C26H22N6 [P-1, No. 2]
functional: r²SCAN+rVV10
calculated band-gap energy: 2.29 eV

Y6PtAs2S3 [C2/m, No. 12]
functional: r²SCAN
enthalpy of formation: -1.95 eV atom⁻¹

Ba3Al3P5 [R-3c, No. 167]
functional: r²SCAN+rVV10 shifted to the HSE06 gap
refractive index at 589 nm (E ⊥ c): 3.12
nc(589 nm): 3.08

LiUO2(AsO4)·4H2O [P4/n, No. 85]
functional: r²SCAN+rVV10
mean atoms-in-molecules (AIM) basin volume for Li: 3.1 Å3
mean atoms-in-molecules (AIM) basin volume for U: 15.1 Å3
mean atoms-in-molecules (AIM) basin volume for H: 1.8 Å3
mean atoms-in-molecules (AIM) basin volume for As: 7.8 Å3
mean atoms-in-molecules (AIM) basin volume for O: 18.1 Å3

BaIr5Si3 [Cmcm, No. 63]
functional: r²SCAN
DOS at EF: 0.59 per eV per atom

BaRhSn3 [I4mm, No. 107]
functional: r²SCAN
interband imaginary permittivity ε″ at 0.5 eV: 52
interband imaginary permittivity ε″ at 0.75 eV: 48
interband imaginary permittivity ε″ at 1 eV: 57
interband imaginary permittivity ε″ at 1.25 eV: 30
interband imaginary permittivity ε″ at 1.5 eV: 17
interband imaginary permittivity ε″ at 2 eV: 14

ScZr4Co5 [P4/mmm, No. 123]
functional: r²SCAN
remark: metallic, and in good metals electrons carry most of the heat
B/G: 1.80
longitudinal wave velocity: 5.51 km/s
sound velocity vT (shear mode): 3.11 km/s
average sound velocity: 3.46 km/s
Debye temperature: 406 K
κ_min: 1.0 W/(m K)

Rb2Cd2Si2O7 [P-31m, No. 162]
functional: r²SCAN + spin-orbit coupling
valence-band spin splitting Δv: 0.00 meV
linear-in-k valence-band spin-splitting parameter: 0.00 eV Å
CB spin splitting: 0.00 meV
linear spin-splitting coefficient of the conduction band: 0.00 eV Å